Simulation summary

Task: estimate the HSE06 hybrid DFT result for BaClI (C2/m).
Answer: calculated band gap 5.29 eV

Task: estimate the BEEF-vdW result for Ga2TeSe (P-3m1).
Answer: lowest optical phonon at the zone centre (negative if imaginary) 26.24 cm⁻¹

Task: estimate the WC result for hexagonal Ta₄SnC₂Se (P-6m2, no. 187).
Answer: density of states within about 0.2 eV of the Fermi level 0.376 states/eV per atom

Task: estimate the TM result for monoclinic PbCd₃S₄ (Pm, no. 6) ((001) plane strained biaxially by +0.75%) (remark: doubtful: it relaxed to a cell whose proportions differ from the given one's by over 8%).
Answer: hole mass (harmonic mean over directions) 0.979 m_e, energy relative to the unstrained cell 0.584 meV/atom and mean in-plane stress, positive in tension 0.558 GPa

Q: What does DFT (PBEsol) give for tetragonal Mg₃NbIr₄ (P4/mmm, no. 123)?
A: The density of states within about 0.4 eV of the Fermi level is 0.267 states/eV per atom.

Task: estimate the PBEsol+SOC result for Ag2MnI6 (Fm-3m).
Answer: density of states within about 0.2 eV of the Fermi level 0.428 states/eV per atom, largest spin moment on one atom 3.264 μB and largest orbital moment on one atom, in size 0.088 μB

Task: estimate the WC result for orthorhombic aluminium tantalate (Cmcm, no. 63).
Answer: calculated smallest direct gap 4.165 eV

Q: What does DFT (PBEsol) give for monoclinic Sr₂WAgO₆ (C2/m, no. 12) (+1.2% strain applied along the [001] axis)?
A: The density of states within about 0.2 eV of the Fermi level is 0.304 states/eV per atom, the energy relative to the unstrained cell is 0.651 meV/atom and the uniaxial stress, positive in tension is 1.320 GPa.

Q: What does SCAN0 give for orthorhombic Cu₄CdHgSn₂Te₈ (Amm2, no. 38) (P = 4 GPa)?
A: The calculated smallest direct gap is 1.204 eV.

Task: estimate the rev-vdW-DF2 result for SnC2N2Se2 (P-1) (remark: doubtful).
Answer: hole mass (harmonic mean over directions) 0.671 m_e

Task: estimate the DFT (PBEsol) result for tetragonal MgPdAu₆ (I4/mmm, no. 139).
Answer: energy of formation -0.26 eV/atom

Task: estimate the HSE06 hybrid DFT result for orthorhombic MgIrRuFeC (Pmmm, no. 47) (remark: not the ground state; without LO-TO splitting).
Answer: top optical phonon 616 cm-1